DFT results

[r²SCAN+rVV10] SrPb2(BO3)2 (space group P-3): principal EFG component Vzz at the Sr site = -6.39 ×10²¹ V/m², EFG asymmetry (Sr) = 0.00, magnitude of e²qQ/h at the Sr site = 47.2 MHz, highest pure quadrupole resonance frequency of strontium = 7.86 MHz, principal EFG component Vzz at the Pb site = -34.9 ×10²¹ V/m², EFG asymmetry (Pb) = 0.00
[r²SCAN+U] orthorhombic potassium barium hexanitrocuprate(II) (space group #69): E_above_hull = 156 meV/atom, density ρ = 2.90 g/cm3; vs experiment: density 2.871 g/cm³ (orthorhombic, single crystal, measured density)
[r²SCAN shifted to the HSE06 gap] rhombohedral SnBi3K3O8 (space group #166): computed energy difference ΔE (absorption onset minus band gap) = 1.08 eV, absorption threshold for vertical transitions at α = 10 μm⁻¹ = 3.94 eV, direct absorption coefficient at 589 nm = 0.00 per μm, ideal solar cell efficiency for a 0.5 μm thick absorber with direct absorption only = 1.8 %
[HSE06] monoclinic Fe2Li2Cl7 (space group #12): largest unsigned sphere-projected magnetic moment among iron sites = 3.74 Bohr magnetons, largest unsigned sphere-projected magnetic moment among chlorine sites = 0.14 Bohr magnetons
[r2SCAN] monoclinic Zn3Cr2Ti4C3 (space group #15): ρλ along the worst axis = 67.5 ×10⁻¹⁶ Ω m²
[r2SCAN] hexagonal Zr11Y (space group #191): volume per atom = 24.1 Å3/atom
[r2SCAN] cubic Ti4Cd3SrO12 (space group #204): highest pure quadrupole resonance frequency of titanium = 0.571 MHz, principal EFG component Vzz at the O site = -2.01 ×10²¹ V/m², EFG asymmetry (O) = 0.30, magnitude of e²qQ/h at the O site = 1.25 MHz, highest pure quadrupole resonance frequency of oxygen = 0.367 MHz
[r²SCAN+U] pyrochlore Mn2Yb2O7: effective mass of electrons = 25.00 m_0